DFT results

- H₂ on Ru(0001): rev-vdW-DF2 shortest bond from adsorbate H to surface Ru 1.74 Å, H-H bond length within the adsorbate 0.92 Å